Computed values

rhombohedral Cd5Zn2Se3Te4 in R3m, No. 160 by MACE-MPA-0 (machine-learned potential) -> formation energy -0.55 eV/atom
orthorhombic GaB3N2As2 in Pmm2, No. 25 by rev-vdW-DF2 -> formation energy 0.32 eV/atom
tetragonal Mo4NbN4 in I4/m, No. 87 by PBEsol -> formation energy -0.55 eV/atom
cubic CrAg3S4 in P-43m, No. 215 by MACE-MPA-0 (machine-learned potential) -> formation energy -0.20 eV/atom
monoclinic C4H7I2NTe2 in Cc, No. 9 by HSE06 -> formation energy -0.05 eV/atom
LuNiSi in I41md by OFR2 (remark: doubtful: it includes the strain energy of another functional's geometry) -> formation energy -0.80 eV/atom
monoclinic W3AgO8 in C2/m, No. 12 by PBEsol -> formation energy -1.71 eV/atom
rhombohedral Ge6SnSe8 in R-3, No. 148 by r²SCAN+rVV10 -> formation energy -0.20 eV/atom
tetragonal SrAg3Ga in I4mm, No. 107 by GAM -> formation energy -0.02 eV/atom
hexagonal MnCrB4 in P6/mmm, No. 191 by r²SCAN (remark: doubtful) -> formation energy -0.30 eV/atom
Ta2Co3NiSi4 in C222 by SevenNet-l3i5 (machine-learned potential) -> formation energy -0.53 eV/atom
NbWS4 in P2/m by rev-vdW-DF2 -> formation energy -0.93 eV/atom
tetragonal Fe3Co4Si in I4/mmm, No. 139 by PBEsol -> formation energy -0.20 eV/atom
tetragonal Ti2Cr in I4/mmm, No. 139 by r²SCAN -> formation energy 0.16 eV/atom
monoclinic Rb4IrO4 in C2/m, No. 12 by LDA (remark: doubtful: it includes the strain energy of another functional's geometry) -> formation energy -1.42 eV/atom
orthorhombic LiAgIn2Se4 in Aem2, No. 39 by optB88-vdW (remark: doubtful: it includes the strain energy of another functional's geometry) -> formation energy -0.61 eV/atom
monoclinic Na3BrI2 in Cc, No. 9 by PBEsol+D3(BJ) (remark: doubtful: it includes the strain energy of another functional's geometry) -> formation energy -1.62 eV/atom
BaZn2Bi2 in P-3m1 by PET-OMAD-S (machine-learned potential) -> formation energy -0.33 eV/atom
trigonal TaMoSSe3 in P3m1, No. 156 by optB88-vdW (remark: doubtful: it includes the strain energy of another functional's geometry) -> formation energy -0.77 eV/atom
tetragonal La2Dy2Ge2O in I4/mmm, No. 139 by r²SCAN -> formation energy -1.59 eV/atom
triclinic Ag2HgBr2I2 in P1, No. 1 by r²SCAN+SOC -> formation energy -0.53 eV/atom
rhombohedral Ga5Al2As4Bi3 in R3m, No. 160 by r²SCAN -> formation energy -0.22 eV/atom
Sc3ZrPd2 in P4/mmm by MACE-MPA-0 (machine-learned potential) -> formation energy -0.60 eV/atom
orthorhombic MgReS4 in Cmmm, No. 65 by PET-OMat-S (machine-learned potential) -> formation energy -0.36 eV/atom